PBE0-D3(BJ)//ωB97X-D3(BJ) gives gaseous GaMe3(OMe2) (name: (dimethyl ether)trimethylgallium) (remark: not checked against measurements) a VIE of 8.64 eV and an ionization energy (adiabatic) of 7.64 eV.